First-principles data

When the (010) surface of TiSi (Cmmm) (16.4 Å film) is calculated with WC, the electronic DOS in a window of about ±0.2 eV centered on the Fermi energy is 0.647 states/eV per atom.